{"compound": "aminated monoclinic HfO2(001) covered with bridging NH2 (3.8 per nm²) and bridging OH (3.8 per nm²)", "system": "band of the bend of OH bonded to two Hf (the lower in wavenumber of 2 such; 3 modes per cell) at the reacting site before the step N-H* + HfCl4 → N-HfCl3* + HCl, 1.1 nm² cell", "method": "r²SCAN+rVV10", "remark": "such values missed their lab check in r2SCAN+rVV10", "ν̃_harm of the band's lowest-wavenumber component [cm^-1]": 844, "harmonic frequency ω of the band's highest-frequency mode [cm^-1]": 848}
{"compound": "In-Ga-Zn oxide (amorphous, 1:1:2 metal atomic ratio)", "system": "In atom (bonded to 5 O; 3.20 Å from the defect) at an O vacancy holding two H (charge 0; as two H on metals; the missing O was bonded to 1 Ga and 2 Zn; nearest metals Ga at 1.9 Å, Zn at 1.9 Å, Zn at 2.1 Å, Zn at 3.1 Å and Ga at 3.3 Å)", "method": "LAK on r²SCAN geometries", "remark": "such values missed their lab check, which had only other elements; a learned potential made the glass", "QCC C_Q for In-115 [MHz]": 116}
{"compound": "Ba-doped rock-salt CaO (8 Ba replacing Ca in 16 formula units)", "system": "one quasi-random cell, stress-free, space group P1", "method": "PBEsol", "remark": "not checked against measurements", "calculated energy band gap [eV]": 2.44}
{"compound": "amorphous ternary oxide containing indium and zinc in a mole ratio of 5 to 1", "system": "O atom (bonded to 4 In; 3.11 Å from the defect) at an O vacancy holding one H (charge -1; as H on metal; the missing O was bonded to 3 In; nearest metals In at 1.8 Å, In at 2.1 Å, In at 2.4 Å, In at 3.4 Å and In at 3.6 Å)", "method": "r2SCAN", "remark": "not checked against measurements; a learned potential made the glass; it may ionize in a larger cell; metals trap two of the electrons, and in HSE06 such forms are almost never as stable as charge +1; without the cell's charged background, about 0.2 eV higher per unit of positive charge; with the core hole its sign may differ", "initial-state O 1s core-level binding energy shift relative to the O average in the defect-free film [eV]": 0.46, "initial-state ΔBE(O 1s) vs. the same atom without the defect [eV]": 0.07}
{"compound": "InP (F-43m) with Hg on 1.56% of the In sites (3.1×10²⁰ cm⁻³)", "system": "periodic array of neutral dopants, at the undoped r2SCAN+rVV10 lattice, site symmetry -43m", "method": "r2SCAN", "remark": "not checked against measurements", "interatomic distance from Hg averaged over its first nearest neighbors (1NN) [angstrom]": 2.546, "shift of Hg away from its nominal lattice site [angstrom]": 0.00, "average first-nearest-neighbor (1NN) distance at the host site prior to substitution [angstrom]": 2.549}
{"compound": "Ge_Zn + H near the interface of amorphous HfO2 on amorphous InGaZn4O7", "system": "1.7 Å into the amorphous InGaZn4O7 from interface 1", "method": "r2SCAN", "remark": "one site in one model; this method missed its lab check", "length of the O-H bond, charge +3 [angstrom]": 1.002, "harmonic ν(O-H) at charge state +3 [cm^-1]": 2972, "anharmonically corrected O-H stretching frequency, q = +3 [cm^-1]": 2516, "harmonic O–D stretching frequency, charge state +3 [cm^-1]": 2163, "ν_anh(O-D), charge +3 [cm^-1]": 1933}
{"compound": "AlCl2F adsorbed on Al-terminated D023-ZrAl3(110)", "method": "r²SCAN+rVV10//rev-vdW-DF2", "remark": "the same calculation in rev-vdW-DF2 missed its lab check", "binding energy to the surface (negative if bound) [eV]": -2.47, "formation energy taking Al(s), HCl(g), HF(g) and H2(g) as the reference states [eV]": -5.83}
{"compound": "amorphous SiO2 with 4.1 OH/nm²", "system": "band of the Si-O stretch of O bonded to Mo and Si (mixed with the antisymmetric Mo-O stretch of O bonded to Mo and Si; one mode per cell) at the reacting site after the step O-H* + O-MoOCl3* → (O)2MoOCl2* + HCl (earlier: MoOCl4 binds at O-H and loses Cl as HCl), 1.5 nm² cell", "method": "PBEsol", "remark": "not checked against measurements; one small patch, and a learned potential made the glass; another conformer than in r2SCAN+rVV10; the product may have lower forms", "IR intensity per cell with the field normal to the surface [km/mol]": 13}
{"compound": "cubic Y2O3", "space_group": "Ia-3", "system": "Ca on Y's site next to Hf on Y's site, charge +1, spin 1/2, on the Y site with 6 O at a mean 2.28 Å and the Y site with 6 O at a mean 2.28 Å, about C1 symmetry, nucleus: Y with 6 O at 2.17 to 2.53 Å, 2.53 Å from the atom with the most spin", "method": "r²SCAN on HSE06 geometries", "Voronoi spin population of the atom [electrons]": -0.004}
{"compound": "ZnInGaO4", "space_group": "R3m", "system": "point defect P(O), ordered model, (3 Ga + 1 Zn)-coordinated O site, charge +1, P relaxed off the site, no free-carrier scattering, 1e20 defects/cm³", "method": "HSE06 (partly with r²SCAN force constants) + T-matrix and Boltzmann transport", "remark": "the same calculation in r2SCAN missed its lab check on dopants that give free carriers; the real, disordered material conducts heat much less well", "mode-averaged phonon scattering rate at 1.5 THz due solely to defect-induced mass disorder [ns⁻¹]": 0.022}
{"compound": "gaseous MoOBr4", "system": "name: tetrabromooxomolybdenum", "method": "binary-encounter-Bethe (BEB) theory on G0W0 levels//ωB97X-D3(BJ)", "remark": "not checked against measurements", "maximum total ionisation cross section by electron impact [Å²]": 23.1, "electron impact energy at maximum σ_ion [eV]": 64}
{"compound": "Mn_2 cluster on clean NiSi(010), Miller index in the Pnma setting (b = shortest axis)", "system": "lowest form found, including any reaction with the surface", "method": "RPBE", "remark": "the same calculation in r2SCAN+rVV10 missed its lab check; may include a change of the surface itself; it reacts with the surface, and a lower structure may well be missing; the thin slab distorts; the surface is metastable, as it has a lower form", "−E_form per atom of the adsorbed cluster, relative to isolated adatoms (positive = stable) [eV]": -0.02, "energy released per atom on forming the adsorbed cluster from free gas-phase atoms (positive if exothermic) [eV]": 3.39}
{"compound": "wurtzite AlN", "space_group": "P6_3mc", "system": "point defect Mn(Al), net spin 2 μB at charge +2 and 3 μB at charge +1", "method": "DD-r²SCAN", "mass-weighted atomic displacement between the relaxed +2 and +1 charge states [amu^½ Å]": 1.11, "peak atomic displacement for the +2/+1 charge-state pair [angstrom]": 0.15}
{"compound": "Ti5Si3", "space_group": "P6_3/mcm", "system": "V_Si–H complex, H next to 3 Ti, including the vacancy's formation, H taken from H2 gas, removed Si referred to the pure element", "method": "r²SCAN+rVV10 on rescaled r²SCAN geometries", "remark": "not checked against measurements", "energy of solution ΔE_sol (ZPE not included) [eV]": 3.12, "zero-point-corrected dissolution energy (zero-point term from r²SCAN) [eV]": 3.18}
{"compound": "single Rh adatom at an A step (with a square microfacet) of Ag(111)", "method": "transition-state theory on PBEsol with r²SCAN+rVV10's prefactor", "remark": "the same calculation in r2SCAN+rVV10 missed its lab check on barriers; the adatom is metastable, as it's lower once it enters or rearranges the surface; the prefactor is assumed, and may be tenfold off; only a scale, as the barrier is under 3 kT", "per-path rate constant for interlayer exchange down the step at 250 °C [s⁻¹]": 1.5e+11, "per-path rate constant for interlayer exchange down the step at 400 °C [s⁻¹]": 2.5e+11}
{"compound": "Hf", "space_group": "P6_3/mmc", "system": "in tension along [2-1-10], other stresses relaxed", "method": "RPBE", "remark": "not checked against measurements", "nominal tensile strain at the stress maximum [%]": 6.8}
{"compound": "4H-SiC(0001) surface with each topmost Si atom terminated by one OH group", "system": "band of the Si-O stretch of O bonded to Hf and Si (mixed with the Si-O stretch of OH bonded to Si; one mode per cell) at the reacting site after the step O-H* + HfCl4 → O-HfCl3* + HCl, 1.0 nm² cell", "method": "r²SCAN+rVV10", "remark": "not checked against measurements; an idealized termination; the product may have lower forms", "IR intensity per cell with the field normal to the surface [km/mol]": 320}
{"compound": "clean Ru(0001)", "system": "band of the symmetric Ru-O stretch of O bonded to C and three Ru (mixed with the motion of the slab's own bonds; skeletal bend at Ru bonded to O and 9 Ru; one mode per cell) at the reacting site before the step OMe* → H2C=O* + H* (earlier: OMe is adsorbed alone), 1.0 nm² cell", "method": "rev-vdW-DF2", "remark": "such values missed their lab check in r2SCAN+rVV10", "harmonic frequency [cm^-1]": 328}
{"compound": "clean Mo(110)", "system": "band of the bend of CH bonded to two C and two Mo (mixed with the skeletal bend at CH bonded to two C and two Mo; bend of CH bonded to two C and Mo; the 5th highest in wavenumber of 5 such; one mode per cell) at the reacting site after the step C5H5* → C5H4* + H* (earlier: Cp is adsorbed alone), 1.1 nm² cell", "method": "r²SCAN+rVV10", "remark": "the product may have lower forms", "contrib. of named motion to band [%]": 40}
{"compound": "wurtzite ZnO", "system": "N(O)–H(i) center, net spin 1 μB at charge +1 and 0 μB at charge 0, in a metastable form at charge 0", "method": "DD-r²SCAN", "charge-state transition level (+1/0) referenced to the VBM [eV]": 0.98, "charge-state transition level (+1/0) under the CBM [eV]": 2.37}
{"compound": "amorphous In2O3 network", "system": "one H2 molecule, at one cell's bottleneck, in a ring of 3 In and 3 O atoms, centred 1.84 Å from the nearest atom of the undisturbed glass, closest contact H to O 1.87 Å", "method": "rev-vdW-DF2 on r²SCAN+rVV10 geometries", "remark": "not checked against measurements; a learned potential made the glass; for the intact gas, which may also react with the glass; a lower path may be missing", "Ea for permeation (highest transition state on the easiest route through the glass vs. the free gas) [eV]": 2.11, "Ea for diffusion (highest transition state on the easiest route through the glass vs. the most stable site) [eV]": 1.64}
{"compound": "α-Al2O3", "space_group": "R-3c", "system": "F on O's site next to a vacancy of O, net spin 0 μB at charge +3 and 1 μB at charge +2, in a metastable form at charge +2", "method": "r2SCAN", "remark": "the pair isn't bound at some charges; from an extrapolated curve; such barriers missed their lab check, and real ones can be far lower", "classical thermal barrier for electron capture from the 1D configuration-coordinate model, starting charge state +3 [eV]": 1.35}
{"compound": "WC", "space_group": "P-6m2", "system": "vacancy-mediated migration of Bi, on C's site, paired with a vacancy of C", "method": "RPBE on r²SCAN geometries", "remark": "not checked against measurements; activation energies built on it missed their lab check", "in-plane migration barrier, (001) plane [eV]": 4.03, "upper-bound activation energy for migration in three dimensions [eV]": 5.12, "E_saddle,max (solute hops) − E_min (solute–vacancy pair) [eV]": 4.03}
{"compound": "Co substituting for Al at the Σ3 (111)[1-10] symmetric tilt grain boundary in CsCl-type RuAl", "system": "one solute atom per 0.62 nm²", "method": "r2SCAN", "remark": "not checked against measurements; the fracture surfaces are metastable", "Rice-Wang embrittlement energy per solute atom, signed negative for embrittlers and positive for cohesion enhancers, solute at its lowest-energy site on either fracture surface [eV]": -0.38, "ΔW_sep (solute at its lowest-energy fracture-surface site) [J m-2]": -0.10, "free-surface segregation energy ΔE_seg^FS in RuAl, relative to the solute on a substitutional bulk site, for the most stable site on either fracture surface (negative = segregation favored) [eV]": -0.57}
{"compound": "TiTaN2", "space_group": "I4_1/amd", "system": "point defect In(N), an ordered alloy", "method": "r2SCAN", "remark": "not checked against measurements", "solution energy of In relative to bulk In and N2 [eV]": 10.77}
{"compound": "Ru2Al3", "space_group": "I4/mmm", "system": "vanadium impurity atoms dissolved, rich limits set by the pure elements or spontaneous vacancies, ignoring other compounds", "method": "RPBE on r²SCAN geometries", "remark": "the same calculation in r2SCAN missed its lab check; this route is in doubt", "activation energy for Ru-vacancy-mediated diffusion at equilibrium under Ru-rich conditions, referenced to the most stable site [eV]": 7.24, "equilibrium activation energy Q for diffusion via Ru vacancies in the Al-rich limit, measured from its lowest-energy site [eV]": 3.47}
{"compound": "clean anatase TiO2(101)", "system": "Cl atom (bonded to Zr, and to Ti of the surface; one of 3 alike) of intact adsorbed ZrCl4, coverage 0.86 per nm²", "method": "PBEsol ΔSCF on r²SCAN+rVV10 geometries", "remark": "its lab check passed, but had no case like this", "Cl 2p3/2 BE (vs. E_vac of the adsorbate-free surface, one-point calibration to experiment) [eV]": 203.80}
{"compound": "CH2C(CH2)NH2(ads) → CH2C(CH2)NH(ads) + H(ads) on Al/Cu-terminated η2-CuAl(001) in the b < c < a axis setting", "method": "RPBE//rev-vdW-DF2", "activation energy from the adsorbed reactant [eV]": 1.23}
{"compound": "β-Ga2O3", "space_group": "C2/m", "system": "Li on Ga's site next to Sn on Ga's site, charge +1, spin 1, on the Ga site with 4 O at a mean 1.84 Å and the Ga site with 6 O at a mean 2.00 Å, about Cs symmetry, nucleus: Ga with 4 O at 1.82 to 1.86 Å, 3.31 Å from the atom with the most spin, mean of 2 alike", "method": "DD-PBE0 on HSE06 geometries", "remark": "the sign means little, as η is near 1", "e²qQ/h for ⁶⁹Ga [MHz]": 17.6}
{"compound": "IrF6 adsorbate on the IrAl(110) slab with mixed Al–Ir termination and a pre-existing H adlayer of 7.8 atoms/nm²", "system": "1.02 nm² cell", "method": "rev-vdW-DF2", "remark": "this method missed its lab check on clean surfaces; the layer rearranges into a higher form than its reference, and a lower one may exist; an adsorbed state may be short-lived", "binding energy to the surface (negative if bound) [eV]": -4.27}
{"compound": "cubic diamond (C)", "system": "Mg(C)–V(C) center, charge -3, spin 1/2, about Ci symmetry, nucleus: C with 4 C at 1.53 to 1.55 Å, 2.42 Å from the atom with the most spin, mean of 2 alike", "method": "HSE06", "isotropic ¹³C hyperfine coupling constant [MHz]": 10.4, "dipolar ¹³C hyperfine coupling constant T (A∥ = a_iso + 2T) [MHz]": 1.90, "Voronoi spin population of the atom [electrons]": 0.013, "local s-channel spin population (PAW-sphere projection) [electrons]": 0.002, "p-orbital spin population in the atom's PAW sphere [electrons]": 0.009}
{"compound": "P substituting for Si near the interface between Si4O5N2 and Si(001)", "system": "1.6 Å into the amorphous Si4O5N2 from interface 2, at a site bonded to 1 N + 3 O", "method": "HSE06", "remark": "one site in one model; one charge is only metastable; includes a wider rearrangement of the stack; this method missed its lab check", "+1/-1 trap level above the valence band edge of amorphous Si4O5N2 [eV]": 3.69, "trap level (+1/-1) below EC of a-Si4O5N2 [eV]": 2.31, "0/-1 CTL with respect to the VBM of Si [eV]": 1.38, "Ec − E(0/-1), Si [eV]": -0.25, "0/-1 trap level above the valence band edge of amorphous Si4O5N2 [eV]": 3.64, "trap level (0/-1) below EC of a-Si4O5N2 [eV]": 2.36}